Calculated properties

gas-phase dissociative ionization e⁻ + AlMe2(SH) → AlMe2 + SH⁺ + 2 e⁻ by ωB97M-V//ωB97X-D3(BJ) (remark: not checked against measurements) => thermochemical threshold at 0 K 14.67 eV
gas-phase reaction e + HCHO → HCO + H⁺ + 2e by ωB97M-V//ωB97X-D3(BJ) (remark: not checked against measurements) => thermochemical threshold at 0 K 17.16 eV
electron-impact ion-pair formation from gas-phase RhI₄ giving rearranged RhI₃⁺ and I⁻ by PBE0-D3(BJ)//ωB97X-D3(BJ) (remark: not checked against measurements; a ground state's spin is unsure) => thermochemical threshold at 0 K 7.21 eV
the gas-phase dissociative ionization e⁻ + GeHEt → GeEt⁺ + H + 2 e⁻ by B2GP-PLYP-D3(BJ)//ωB97X-D3(BJ) (remark: not checked against measurements) => thermochemical threshold at 0 K 9.65 eV
the gas-phase dissociative ionization e⁻ + HfCl2Br → HfCl2⁺ + Br + 2 e⁻ by ωB97M-V//ωB97X-D3(BJ) (remark: not checked against measurements) => thermochemical threshold at 0 K 11.94 eV
reaction Ru(O₂CH)₂(g) + e⁻ → Ru(O₂CH)(g) + O₂CH⁻(g) by B2GP-PLYP-D3(BJ)//ωB97X-D3(BJ) (remark: not checked against measurements) => thermochemical threshold at 0 K 0.97 eV
gas-phase dissociative electron attachment e⁻ + TaCl3(NMe2) → TaCl2(NMe2) + Cl⁻ by r2SCAN-D4//ωB97X-D3(BJ) (remark: not checked against measurements; a ground state's spin is unsure) => thermochemical threshold at 0 K 1.11 eV
the gas-phase dissociative electron attachment e⁻ + Ru(allyl)Cl(CO)2 → Ru(allyl)(CO)2 + Cl⁻ by PBE0-D3(BJ)//ωB97X-D3(BJ) (remark: not checked against measurements) => thermochemical threshold at 0 K -0.49 eV